DFT results

| Compound | System | Method | Remark | Result |
|---|---|---|---|---|
| unmodified HfO$_2$(001) in the monoclinic phase | ordered monolayer of the sulfonic acid C12H26O3S (R-SO3H → RSO3* + H*, R = dodecyl, H* on a surface anion) | r2SCAN+rVV10 on rev-vdW-DF2 geometries | not checked against measurements; a small difference, which magnifies errors; at one density or more, includes a rearrangement of the surface | incremental reaction energy per added molecule (2.53 → 3.79 nm⁻², negative if exothermic) -4.0 eV |
| a-Al$_2$O$_3$ with a surface OH coverage of 7.2 per nm² | inhibitor layer of tris(dimethylamino)(methyl)silane (bound by SiMe(NMe2)3 + H* → SiC5H15N2* + C2H7N), surface cell area 1.11 nm² | rev-vdW-DF2//r2SCAN+rVV10 | r2SCAN+rVV10 missed its lab check on layers' densities and losses; one patch of a glass that a learned potential made; the full layer is bonded otherwise than a lone molecule; the slab has a lower form | reaction energy per newly adsorbed molecule as the surface density rises from 0.9 to 1.8 molecules/nm² -1.23 eV; reaction energy per newly adsorbed molecule as the surface density rises from 1.8 to 2.7 molecules/nm² -0.05 eV |
| clean copper (100) surface | ordered monolayer of the amine C8H19N (R-NH2 → RNH2*, R = octyl) | rev-vdW-DF2 | not checked against measurements; a small difference, which magnifies errors; at one density or more, not every molecule is bonded to the surface | incremental reaction energy per added molecule (3.94 → 4.51 nm⁻², negative if exothermic) -0.9 eV; incremental reaction energy per added molecule (4.51 → 5.26 nm⁻², negative if exothermic) -0.9 eV |
| a-SiO$_2$ with a surface OH coverage of 4.1 per nm² | inhibitor layer of benzotriazole (bound by benzotriazole + OH* → C6H4N3* + H2O), surface cell area 1.45 nm² | rev-vdW-DF2//r2SCAN+rVV10 | r2SCAN+rVV10 missed its lab check on layers' densities and losses; one patch of a glass that a learned potential made; the full layer is unfavourable at 200 °C and 100 Pa; the slab has a lower form | reaction energy per newly adsorbed molecule as the surface density rises from 1.4 to 2.1 molecules/nm² 0.50 eV; reaction energy per newly adsorbed molecule as the surface density rises from 2.1 to 2.8 molecules/nm² 0.77 eV |
| pristine W(110) | inhibitor layer of iodoethane (bound by EtI → C2H4* + I* + ½ H2), surface cell area 1.48 nm² | optB88-vdW//r2SCAN+rVV10 | r2SCAN+rVV10 missed its lab check on layers' densities and losses; the first product reacted further | reaction energy per newly adsorbed molecule as the surface density rises from 0 to 0.7 molecules/nm² -2.90 eV; reaction energy per newly adsorbed molecule as the surface density rises from 0.7 to 1.3 molecules/nm² -2.93 eV; reaction energy per newly adsorbed molecule as the surface density rises from 1.3 to 2 molecules/nm² -2.88 eV; reaction energy per newly adsorbed molecule as the surface density rises from 2 to 2.7 molecules/nm² -2.03 eV; reaction energy per newly adsorbed molecule as the surface density rises from 2.7 to 3.4 molecules/nm² -0.22 eV |
| Ru(0001) surface covered by a quarter monolayer of oxygen on hcp sites in a (2×2) pattern | inhibitor layer of (dimethylamino)trimethylsilane (bound by SiMe3(NMe2) → SiC3H9* + C2H6N*), surface cell area 1.76 nm² | RPBE//r2SCAN+rVV10 | r2SCAN+rVV10 missed its lab check on layers' densities and losses | reaction energy per newly adsorbed molecule as the surface density rises from 0 to 0.6 molecules/nm² -0.10 eV; reaction energy per newly adsorbed molecule as the surface density rises from 0.6 to 1.1 molecules/nm² 0.14 eV; reaction energy per newly adsorbed molecule as the surface density rises from 1.1 to 1.7 molecules/nm² 1.75 eV |
| bare Mo(110) | inhibitor layer of isopropanol (bound by iPrOH → C3H7O* + ½ H2), 1.54 nm² cell | rev-vdW-DF2//r2SCAN+rVV10 | r2SCAN+rVV10 missed its lab check on layers' densities and losses | reaction energy per newly adsorbed molecule as the surface density rises from 0 to 0.7 molecules/nm² -1.96 eV; reaction energy per newly adsorbed molecule as the surface density rises from 0.7 to 1.3 molecules/nm² -1.95 eV; reaction energy per newly adsorbed molecule as the surface density rises from 1.3 to 2 molecules/nm² -1.88 eV; reaction energy per newly adsorbed molecule as the surface density rises from 2 to 2.6 molecules/nm² -1.82 eV; reaction energy per newly adsorbed molecule as the surface density rises from 2.6 to 3.3 molecules/nm² -1.48 eV |